DFT results

formula; symmetry; system; theory; density of states within about 0.4 eV of the Fermi energy [states/eV per atom]
HfW3Mo2N6; C2/m; external pressure of 6 GPa; DFT-LDA; 0.352